First-principles data

La2NpS5 (space group Pnma, #62) by r2SCAN → absolute value of the spin moment μ_S at the Np site (SOC included) 2.77 μ_B
Cl6CrCsTl2 (space group P21/c, #14) by r2SCAN+U+rVV10 → absolute value of the spin moment μ_S at the Cr site (SOC included) 2.74 μ_B, net μ_spin (SOC) 3.00 μB per formula unit
V2Pt9Zn (space group P4/mmm) by r2SCAN → absolute value of the spin moment μ_S at the V site (SOC included) 1.36 μ_B
HfFeCoB2 (space group I-4m2) by r2SCAN → absolute value of the spin moment μ_S at the Fe site (SOC included) 2.23 μ_B, absolute value of the spin moment μ_S at the Co site (SOC included) 1.03 μ_B, net μ_spin (SOC) 3.19 μB per formula unit